DFT results

GGA-PBEsol run on Ge3Si11 (Imm2), -1.5% uniaxial strain along [100] finished: volume = 20.4 Å³/atom
WC run on cubic BaSrTi₂O₆ (Fm3̄m, #225), +3% equibiaxial strain in (001), other strain components zero finished: energy relative to the unstrained cell = 27.30 meV/atom, mean in-plane stress, positive in tension = 10.99 GPa
rVV10 run on MoSeTe (P63mc) finished: calculated smallest direct gap = 1.136 eV
PET-OMat-S (machine-learned potential) run on Ga2AlPSb2 (P3m1) finished: lowest optical phonon at the zone centre (negative if imaginary) = 41.26 cm⁻¹